First-principles data

Pd2PtSb (space group F-43m) was studied in DFT-r2SCAN, where its mean Bader basin volume (Pd) equals 15.4 Å³, its mean Bader basin volume (Pt) equals 18.2 Å³ and its mean Bader basin volume (Sb) equals 16.7 Å³.
YPt₂B (space group #180) was studied in DFT-r2SCAN, where its mean Bader basin volume (Y) equals 14.0 Å³, its mean Bader basin volume (Pt) equals 22.0 Å³ and its mean Bader basin volume (B) equals 7.1 Å³.
HgAlSeBr (space group #156) was studied in r2SCAN+rVV10, where its mean Bader basin volume (Hg) equals 38.2 Å³, its mean Bader basin volume (Al) equals 6.0 Å³, its mean Bader basin volume (Se) equals 36.0 Å³ and its mean Bader basin volume (Br) equals 35.9 Å³.
Li8NpTe6 (space group R-3) was studied in r2SCAN+rVV10, where its mean Bader basin volume (Li) equals 4.1 Å³, its mean Bader basin volume (Np) equals 22.0 Å³ and its mean Bader basin volume (Te) equals 53.1 Å³.
Within DFT-r2SCAN, Pd₂Ag₂Au₇ (space group #71) is found to have a mean Bader basin volume (Pd) of 16.2 Å³, a mean Bader basin volume (Ag) of 15.0 Å³ and a mean Bader basin volume (Au) of 19.1 Å³.
AgTiF₆ (space group #12) was studied in r2SCAN+rVV10, where its mean Bader basin volume (Ag) equals 15.3 Å³, its mean Bader basin volume (Ti) equals 6.5 Å³ and its mean Bader basin volume (F) equals 14.6 Å³.
Zr₂Ti₃S₂ (space group #12) was studied in DFT-r2SCAN, where its mean Bader basin volume (Zr) equals 17.4 Å³, its mean Bader basin volume (Ti) equals 13.7 Å³ and its mean Bader basin volume (S) equals 19.4 Å³.
Within DFT-r2SCAN, LaMgRu (space group #64) is found to have a mean Bader basin volume (La) of 26.2 Å³, a mean Bader basin volume (Mg) of 9.4 Å³ and a mean Bader basin volume (Ru) of 36.6 Å³.
Bi₂O₂(BO₃) (space group #36) was studied in DFT-r2SCAN, where its mean Bader basin volume (Bi) equals 16.7 Å³, its mean Bader basin volume (B) equals 1.5 Å³ and its mean Bader basin volume (O) equals 13.5 Å³.
CaNi₂Pt (space group #166) was studied in DFT-r2SCAN, where its mean Bader basin volume (Ca) equals 12.5 Å³, its mean Bader basin volume (Ni) equals 14.6 Å³ and its mean Bader basin volume (Pt) equals 20.8 Å³.
Within DFT-r2SCAN, TiMoP (space group P-62m) is found to have a mean Bader basin volume (Ti) of 9.8 Å³, a mean Bader basin volume (Mo) of 16.0 Å³ and a mean Bader basin volume (P) of 17.0 Å³.
Within DFT-r2SCAN, Li₃SmDy₂Se₆ (space group #12) is found to have a mean Bader basin volume (Li) of 4.1 Å³, a mean Bader basin volume (Sm) of 18.1 Å³, a mean Bader basin volume (Dy) of 16.2 Å³ and a mean Bader basin volume (Se) of 36.4 Å³.
BaCuAl₂ (space group #63) was studied in DFT-r2SCAN, where its mean Bader basin volume (Ba) equals 29.4 Å³, its mean Bader basin volume (Cu) equals 26.2 Å³ and its mean Bader basin volume (Al) equals 19.8 Å³.
YRh4Ge6 (space group I-42m) was studied in DFT-r2SCAN, where its mean Bader basin volume (Y) equals 15.4 Å³, its mean Bader basin volume (Rh) equals 18.1 Å³ and its mean Bader basin volume (Ge) equals 17.4 Å³.
Within DFT-r2SCAN, Ba₇H₁₂Br₂ (space group #174) is found to have a mean Bader basin volume (Ba) of 27.4 Å³, a mean Bader basin volume (H) of 13.6 Å³ and a mean Bader basin volume (Br) of 36.5 Å³.
Cs₃Sr₂Br₄Cl₃ (space group #44) was studied in r2SCAN+rVV10, where its mean Bader basin volume (Cs) equals 42.5 Å³, its mean Bader basin volume (Sr) equals 18.0 Å³, its mean Bader basin volume (Br) equals 46.4 Å³ and its mean Bader basin volume (Cl) equals 37.4 Å³.